Crystal	Symmetry	Case	Theory	Remark	Substitutional energy [eV]
rhombohedral Y8GeP3Se4	R-3m	S replacing P (SP), 1 out of 6	PBEsol	-	-0.75
tetragonal dinickel boride	I4/mcm	Na replacing Ni (NaNi), 1 out of 16	PET-OMat-S (machine-learned potential)	-	2.72
cubic Sr6TaO8	Fm-3m	Na replacing Sr (NaSr), 1 out of 12	HSE06	-	-0.10
tetragonal platinum(II) sulfide	P42/m	Hf replacing Pt (HfPt) (site 1 of 3), 1 out of 16	MS1	doubtful: it includes the strain energy of another functional's geometry	-1.47